First-principles data

Within r²SCAN, WRuTi7Hf15O48 in Cmm2 is found to have a formation energy of -3.44 eV atom⁻¹. Within r²SCAN, a neutral O vacancy in TlScO3 in Ibca (O-rich) is found to have an E_f of 2.70 eV. Within r²SCAN, the (211) surface of Hf2Ta2O9 in Ima2 is found to have a surface energy γ of 1.51 J/m². CaY2Al6 in I41/amd was studied in r²SCAN, where its formation energy equals -0.50 eV atom⁻¹. Within r²SCAN, Zn2As2O7 in P21/c is found to have a theoretical density of 4.88 g/cm3, a formation energy with respect to competing phases of 4 meV atom⁻¹ and a cohesive energy (E_coh) of 4.07 eV atom⁻¹. Within r²SCAN, Zr4GeTa2O14 in C2/c is found to have a V/N of 12.2 A^3/atom. Within r²SCAN, the (111) NbRaO3 surface in Pm-3m is found to have a WF of 2.85 eV. Cu at infinite dilution in NbTaHfC3 in C2/c was studied in r²SCAN, where its solution energy of Cu equals 3.13 eV, its copper solution energy E_sol at saturation equals 3.13 eV, its Cu solute misfit volume ΔV equals 8.7 Å^3 and its enthalpy of solution at saturation relative to that from the pure element equals 0.00 eV. SnHfLu2S6 in Pmc2_1 was studied in HSE, where its computed bandgap equals 1.03 eV. Within r²SCAN, Bi3Pd in R-3m is found to have a magnetization M of 0.00 μB/atom. Within r²SCAN+rVV10, Bi2Nb7K in P4/nmm is found to have a formation energy of -0.07 eV atom⁻¹. Within GGA-PBEsol, the (213) CuNi2Si surface in I4/mmm (NSP calculation) is found to have a WF of 4.78 eV.